Computed values

Al3PtLa2 (space group R-3m), Va_Pt×, 24-atom cell, μ_i = μ_i(pure element) / DFT-HSE06 (remark: doubtful: it includes the strain energy of another functional's geometry) / formation energy E_f: 3.13 eV
Zn7Se5Te2 (space group R3m), Li_i×, 42-atom cell, μ_i = μ_i(pure element) / DFT-r2SCAN / formation energy E_f: 0.62 eV